Within r2SCAN, CuAgPt2Sc4 (R-3m) is found to have an electronic density of states near the Fermi level (within about 0.4 eV) of 0.623 states/eV per atom. A (110) film of TiFe2Rh (about 8 Å thick) was studied in PBEsol (remark: doubtful), where its electron work function equals 4.6 eV. Within PBEsol, Al3Ni2 (I4/mmm) is found to have an electronic density of states near the Fermi level (within about 0.4 eV) of 0.276 states/eV per atom. Within PBEsol, VNbHf2N4 (Cm) is found to have an electronic density of states near the Fermi level (within about 0.2 eV) of 0.269 states/eV per atom. An ultrathin sheet of Sn2ZrSe6 (R-3) (2 layers) was studied in rVV10 (remark: doubtful: the cells may differ in a second way, such as a distortion that only some of them made, so their differences needn't come from the stated change), where its calculated E_g equals 0.2 eV. Cr2ZrS4 (C2/m) was studied in BEEF-vdW, where its electronic density of states near the Fermi level (within about 0.2 eV) equals 0.402 states/eV per atom, its spin polarization around the Fermi energy equals 16.02 % and its maximum atom-resolved spin moment equals 2.787 μB. F_O in AuBaO2 (P63/mmc) (1 in 16) was studied in PBEsol, where its electronic density of states near the Fermi level (within about 0.4 eV) equals 1.016 states/eV per atom. The (11-20) surface plane of ZnIrSr2 (R3m) (19.5 Å film) was studied in HSE06, where its electronic density of states near the Fermi level (within about 0.2 eV) equals 0.532 states/eV per atom.